Crystal & Symmetry & System & Functional & Result \\
\hline
Cl2 Ga2 O4 Sn1 & C2/m, no. 12 & - & HSE06 & calculated band gap 4.48 eV \\
N6 Sc1 W4 & P-31m, no. 162 & - & r2SCAN & magnetic moment 0.00 μB/atom \\
Cs2 O6 Ti2 Zn1 & C222$_1$, no. 20 & - & r2SCAN & calculated least direct gap 4.36 eV \\
Ge1 Se1 Th1 & P4/nmm, no. 129 & (001)-oriented surface & r2SCAN+rVV10 & work function 4.20 eV \\